First-principles data

Task: estimate the DFT-r2SCAN result for Y₂AlN₃ (yttrium aluminum nitride) [P3̄m1] (10 GPa).
Answer: shear modulus (Hill average) 118.5 GPa, Young's modulus (Hill average) 302.8 GPa, elastic constant C11 373.8 GPa, elastic constant C12 167.9 GPa and elastic constant C13 129.9 GPa